First-principles data

## OH-terminated amorphous SiO2 (4.1 OH nm⁻²), inhibitor layer of (dimethylamino)trimethylsilane (bound by SiMe3(NMe2) + H* → SiC3H9* + C2H7N), 1.45 nm² surface unit cell
rev-vdW-DF2//r2SCAN+rVV10 results
remark: r2SCAN+rVV10 missed its lab check on layers' densities and losses; one patch of a glass that a learned potential made; the slab has a lower form
saturated surface coverage, with filling stopped when sites run out or the energy gain per further molecule is more than 0.5 eV below that of the first: 2.8 molecules per nm²